r²SCAN ΔSCF on r²SCAN+rVV10 geometries predicts that a C atom (in C2H5Zn; bonded to 3 H and C) of the adsorbed product of the step C-H* + ZnEt2 → C-ZnEt* + C2H6 on diamond(111):H with one H bonded to every top-layer C (surface coverage 1.14 nm⁻²) (remark: its lab check passed, but had no case like this; the product may have lower forms) has a C 1s binding energy (referenced to the vacuum level of the adsorbate-free surface, calibrated to one measured line) of 289.04 eV, a XPS chemical shift of C 1s from the substrate component of 0.84 eV, an initial-state C 1s chemical shift referenced to the substrate signal of -0.51 eV and a core-hole screening contribution to the C 1s BE shift relative to the substrate signal of 1.35 eV.